Computed values

crystal	symmetry	functional	result
Mg$_2$Pd$_3$Sb	P$\bar{3}$m1, trigonal	r2SCAN	lattice constant a 4.546 Å; lattice constant c 5.553 Å; density 8.179 g/cm³; mean distance to the nearest neighbour 2.747 Å; shortest distance from Mg to its first shell of neighbours 2.734 Å; longest distance from Mg to its first shell of neighbours 3.233 Å
CdMgPt$_2$Al	I$\bar{4}$m2, tetragonal	r2SCAN+SOC	volume 18.0 Å³/atom